Computed values

According to LAK on r2SCAN geometries, an In atom (bonded to 6 O; to 5 O without the defect; 2.99 Å from the defect) at interstitial H (charge +1; as a hydroxyl; nearest metals Zn at 2.3 Å, Zn at 2.4 Å, Ga at 2.4 Å, Ga at 2.5 Å and In at 3.0 Å) in amorphous In-Ga-Zn-O (In:Ga:Zn = 2:3:1) (remark: such values missed their lab check, which had only other elements; a learned potential made the glass; the sign means little, as η is near 1) has a nuclear quadrupole interaction constant C_Q(¹¹⁵In) of 130 MHz.
According to r2SCAN, the Ni_{Ga} defect in alpha-Ga₂O₃ (space group R3̄c) (charge -1, 2 unpaired electrons) has a Ni-O bond length (3 nearest O atoms) of 2.01 angstrom, a Ni–O stretching force constant for the 3 nearest O neighbors of 4.6 eV/Å², an interatomic distance r between Ni and its 4th–6th closest O atoms of 2.11 angstrom and a k_stretch(Ni–O) for the 4th–6th nearest O of 2.2 eV/Å².
According to HSE06, the Fe_{Al} defect in wurtzite AlN (space group P6₃mc) (charge +1, spin 2, about C3v symmetry, nucleus: Al with 4 N at 1.87 to 1.90 Å, 3.14 Å from the atom with the most spin, mean of 6 alike) (remark: the isotropic part lacks core polarization) has a ²⁷Al principal hyperfine constant A_ii (smallest in magnitude) of 3.06 MHz, an aluminum-27 A-tensor principal value ranked second by magnitude of 3.49 MHz and an aluminum-27 A-tensor principal value with the largest magnitude of 5.85 MHz.
At the LAK on r2SCAN geometries level, heavily gallium-doped AlN (P63mc, 2.78% of the aluminum replaced, 1.3×10²¹ dopant atoms/cm³) (periodic array of neutral dopants, at the undoped r2SCAN lattice, no spin-orbit coupling) (remark: not checked against measurements) shows a M_rms·V_cell for dopant scattering of electrons (q = 0.63 Å⁻¹, states 0.80 eV from E_c) of 25 eV Å³.
At the r2SCAN+rVV10 level, the reaction Fe(en)* + 2 Cl* → Fe vacancy + FeCl2(en)(g) (en = ethylenediamine) at a top Fe atom (originally bonded to 5 Cl) on (101̄4) FeCl₂ (1.50 nm² cell) (remark: not checked against measurements; includes a rearrangement of the surface; the vacancy's form may be peculiar to r2SCAN+rVV10) shows a desorption energy of the etching product of 2.12 eV.
According to r2SCAN-D4/SMD//B3LYP-D4, the aqueous cleavage of the In-P bond of In(OH)2(H2O)-PH2 (a cluster model of InP) by OH⁻ (2 further explicit waters, etchant at 1 mol/L, hydrolysis) (remark: this method missed its lab check; the metal has fewer neighbors than in many solids, so may react far more easily than its film; the metal may hold too few waters; ωB97M-V's barriers on metals are below measured ones) has a largest free energy barrier at 25 °C measured from the reactants or any preceding minimum of 100.5 kJ mol⁻¹ and a log10 of the Eyring rate constant per bond (s⁻¹) at 25 °C and 1 M etchant of -4.8.
According to r2SCAN, the recoil ejection of WH from the surface of initially bare W(110), then modified (added H: 7.1 per nm²) (kick along the outward normal to the group WH as a whole with ligands that it shared with its neighbours, which has 10 W-W, 2 W-H and 2 H-W bonds to the surface and whose W lies 1.07 Å below the highest atom, 0.85 nm² cell at 0 K) has a mean partial charge from Bader analysis on the hydrogen attached to it before momentum transfer of -0.42 e and a mean partial charge from Bader analysis on the tungsten attached to it before momentum transfer of 0.12 e.
According to r2SCAN, an In atom (bonded to 5 O; 3.51 Å from the defect) at an O vacancy holding two H (charge 0; as two H on metals; the missing O was bonded to 2 In and 1 Zn; nearest metals Zn at 2.0 Å, In at 2.2 Å, In at 2.5 Å, Zn at 2.7 Å and In at 3.5 Å) in indium zinc oxide (amorphous, 5 In per 1 Zn) (remark: not checked against measurements; a learned potential made the glass; includes a lasting rearrangement of the glass; with the core hole its sign may differ) has an initial-state In 1s core-level binding energy shift relative to the In average in the defect-free film of 0.15 eV and an initial-state contribution to the In 1s binding energy shift, referenced to the same atom with no defect present of 0.14 eV.